DFT results

Crystal & Case & Theory & Remark & Local s spin magnetization inside the PAW sphere [electrons] & p-orbital spin population in the atom's PAW sphere [electrons] & d spin density integrated over the atom's PAW sphere [electrons] \\
\hline
amorphous oxide of In and Zn in the atomic ratio 1:2 & In atom (neighbours O at 2.03, 2.13, 2.17, 2.22 and 2.35 Å; nearest metal Zn at 2.85 Å; 4.92 Å from the defect) at an O vacancy (charge +1; the missing O was bonded to 2 In and 2 Zn; nearest metals In at 2.0 Å, Zn at 2.1 Å, In at 2.2 Å, Zn at 2.9 Å and Zn at 3.5 Å) & HSE06 on r²SCAN geometries & a learned potential made the glass; it may ionize in a larger cell; this form is never the stable one in HSE06 & 0.003 & 0.001 & 0.001 \\
amorphous oxide of Ga and Zn in the atomic ratio 1:2 & Zn atom (neighbours O at 1.87, 1.91 and 1.92 Å; nearest metal Ga at 2.84 Å; 2.53 Å from the defect) at an O vacancy holding one H (charge 0; as H on metal; the missing O was bonded to 2 Ga and 1 Zn; nearest metals Zn at 1.9 Å, Ga at 2.0 Å, Ga at 2.0 Å, Zn at 2.5 Å and Ga at 3.3 Å) & LAK on r²SCAN geometries & a learned potential made the glass; it may ionize in a larger cell; this form is never the stable one in HSE06 & 0.010 & 0.028 & 0.015 \\
amorphous InGaZnO4 of low density (4.75 g/cm³) & In atom (neighbours O at 2.06, 2.07, 2.12, 2.19 and 2.19 Å; nearest metal Ga at 2.90 Å; 4.53 Å from the defect) at an O vacancy (charge +1; the missing O was bonded to 2 In and 1 Ga; nearest metals Ga at 1.7 Å, In at 2.0 Å, In at 2.3 Å, Ga at 3.3 Å and Zn at 3.8 Å) & LAK on r²SCAN geometries & a learned potential made the glass; this form is never the stable one in HSE06 & 0.002 & 0.001 & 0.000 \\
a-InGaZnO (In:Ga:Zn = 5:1:6) & In atom (neighbours O at 2.10, 2.11, 2.12, 2.14 and 2.18 Å; nearest metal Zn at 2.96 Å; 4.4 Å from the defect) at an O vacancy (charge +1; the missing O was bonded to 1 In and 3 Zn; nearest metals Zn at 1.8 Å, In at 2.0 Å, Zn at 2.5 Å, Zn at 2.8 Å and Zn at 3.7 Å) & LAK on r²SCAN geometries & a learned potential made the glass; it may ionize in a larger cell; this form is never the stable one in HSE06 & 0.001 & 0.000 & 0.000 \\